Simulation summary

Rb3ErAc2Se6 [C2/m] | HSE06 (remark: 4f levels left out) | computed Eg (direct): 3.35 eV
Ti4CoGa3 [P4/mmm] | r2SCAN | Ga 4p electron count per atom (filled states): 2.4 | band center ε_4p − EF of occupied Ga states: -3.18 eV
LaI2Cl [Cmcm] | HSE06 | computed electronic band gap: 3.6 eV
SrIn4 [Cmcm] | r2SCAN | interband contribution to ε2 at 0.5 eV: 119 | interband contribution to ε2 at 0.75 eV: 76 | interband contribution to ε2 at 1 eV: 57 | interband contribution to ε2 at 1.25 eV: 41 | interband contribution to ε2 at 1.5 eV: 26 | interband contribution to ε2 at 2 eV: 14
ZrCoZn5 [P4/mmm] | r2SCAN | magnetization M: 0.0 μ_B/atom
Y3SiTe2 [C2/c] | r2SCAN+rVV10 | computed electronic band gap: 0.0 eV
Y4MgS5 [I4/m] | r2SCAN | nearest-neighbour bond length d(Mg–S): 2.60 Å | nearest-neighbour bond length d(Y–S): 2.73 Å
La2CeN3 [C2/c] | r2SCAN | average La Bader charge: 1.75 e | average Ce Bader charge: 1.86 e | average N Bader charge: -1.78 e
K2TlGaF6 [R-3] | r2SCAN | Vzz(Ga): -0.082 ×10²¹ V/m² | (Vxx − Vyy)/Vzz at the Ga site: 0.00 | magnitude of CQ(Ga): 0.338 MHz | highest-frequency Ga NQR line: 0.169 MHz | Vzz(F): 8.49 ×10²¹ V/m² | (Vxx − Vyy)/Vzz at the F site: 0.04
metavariscite AlPO4·2H2O | r2SCAN | Al 3p electron count per atom (filled states): 0.7 | Al 3p-band center vs. VBM (occupied states): -5.24 eV | H 1s electron count per atom (filled states): 0.4 | H 1s-band center vs. VBM (occupied states): -6.98 eV | P 3p electron count per atom (filled states): 1.1 | P 3p-band center vs. VBM (occupied states): -5.07 eV
LaSc2O2N [P-3m1] | r2SCAN | interband contribution to ε2 at 3 eV: 1.0 | interband contribution to ε2 at 5 eV: 2.8
TiSb2 [C2/m] | r2SCAN | mean interband ε″ (800–2500 nm): 26
PtCuGa [P3m1] | r2SCAN | width of the hyperbolic region: 0.61 eV | mean interband ε″ (800–2500 nm): 19
Ge7Si9 [P1] | r2SCAN | Ge 4s electron count per atom (filled states): 1.3 | Ge 4s-band center vs. VBM (occupied states): -9.32 eV | Ge 4p electron count per atom (filled states): 2.8 | Ge 4p-band center vs. VBM (occupied states): -3.65 eV | Si 3p electron count per atom (filled states): 2.7 | Si 3p-band center vs. VBM (occupied states): -3.85 eV
YIrF6 [R-3] | r2SCAN shifted to the HSE06 gap | direct absorption onset at α = 1 μm⁻¹: 4.63 eV | computed onset–gap separation (E_onset − E_gap): 0.13 eV | direct absorption onset at α = 10 μm⁻¹: 7.20 eV | coefficient of direct absorption for 589 nm light: 0.00 per μm | ideal solar cell efficiency η (thickness L = 0.5 μm, direct absorption): 0.0 %
TiMo2Sn [Ama2] | r2SCAN | colour parameter L*: 81 | CIELAB a*: 0.00 | b*: -1 | chroma in the CIE L*a*b* colour space: 1
Nb3NiAl3Ge2 [P-62m] | r2SCAN | wavelength of the reflectance dip: 610 nm | reflectivity at the dip wavelength: 48 %
Cs2HgS2 [Pbam] | r2SCAN+rVV10 | me* along a: 0.43 m0 | electron effective mass along c: 0.89 m0 | electron effective mass along [010]: 1.3 m0
Ba2Pd3Au [R-3m] | r2SCAN | ΔHf: -0.7 eV/atom
Tl3InBr6 [P42/m] | r2SCAN+rVV10 | ΔHf: -1.0 eV/atom
Cs2MnS2 [Ibam] | r2SCAN | ⟨μ_spin(Mn)⟩ including induced moments: 4.85 μB
Na3MnV2Se6 [C2/m] | r2SCAN | nearest-neighbour bond length d(V–Se): 2.52 Å | nearest-neighbour bond length d(Mn–Se): 2.53 Å | nearest-neighbour bond length d(Na–Se): 2.92 Å
Ba4RhO2 [Cmcm] | r2SCAN+rVV10 | worst-axis resistivity scaling figure of merit ρ0 × λ: 150 ×10⁻¹⁶ Ω m²
MnTiS4 [P2/m] | r2SCAN+rVV10 | conduction-band effective mass: 1.10 m0
Ba2Pt4AgSb3 [P-4m2] | r2SCAN | nearest-neighbour bond length d(Pt–Sb): 2.65 Å | nearest-neighbour bond length d(Pt–Ag): 2.72 Å | nearest-neighbour bond length d(Ba–Ag): 3.53 Å
Tl2SbCl5 [C2] | HSE06 | computed electronic band gap: 3.0 eV
Ba3Ca2 [Cmcm] | r2SCAN | worst-axis resistivity scaling figure of merit ρ0 × λ: 256 ×10⁻¹⁶ Ω m² | transport spin polarisation: 62 %
Ni12AgSb3 [P4/mmm] | r2SCAN | Ni–Ni nearest-neighbor distance: 2.56 Å | nearest-neighbour bond length d(Ni–Sb): 2.56 Å | nearest-neighbour bond length d(Ni–Ag): 2.59 Å
CuPdTeO6 [C2/c] | r2SCAN | mh at 3° to the (001) plane normal: 2.7 m0 | effective mass of holes in the b direction: 3.1 m0 | hole eff. mass (3° from a): 5.8 m0
RuZnSb6 [C2/m] | r2SCAN+rVV10 | worst-axis resistivity scaling figure of merit ρ0 × λ: 48.0 ×10⁻¹⁶ Ω m²
Hg3ZrO2F6 [P-3m1] | r2SCAN+rVV10 | computed Eg (direct): 2.59 eV | computed energy gap including spin-orbit interaction: 2.41 eV
BiCdNpO6 [P-31c] | r2SCAN | energy separation ΔE to the next valence band: 0.40 eV